Calculated properties

Q: What does rev-vdW-DF2 give for a layer of atomic N on the Ni/Si-terminated NiSi(111) surface (axes b < a < c, 10.4 N atoms/nm²) (remark: this method missed its lab check on pure metals)?
A: The mean adsorption energy per N atom (N taken from gaseous NH3 minus 3/2 H2, negative if exothermic) is 0.19 eV.

Q: What does r²SCAN+rVV10 on rescaled rev-vdW-DF2 geometries give for a layer of atomic N on the Ru(0001) surface (N coverage of 10.5 atoms/nm²) (remark: the same calculation in rev-vdW-DF2 missed its lab check on pure metals; metastable, as a structure with two adatoms bonded lies lower)?
A: The mean adsorption energy per N atom (N taken from gaseous NH3 minus 3/2 H2, negative if exothermic) is 0.57 eV.